We ran r2SCAN+rVV10 on monoclinic Pb4Br4ICl3 [Cm] (remark: doubtful: the cell and its end members may not have kept one structure) and found that its enthalpy of mixing ΔH_mix from the P21/m end members PbBrI and PbBrCl is 27.06 meV/atom.